{"compound": "FePd15Bi4", "space_group": "P4/mmm, tetragonal", "method": "DFT (r2SCAN)", "atomic volume [Å³ per atom]": 17}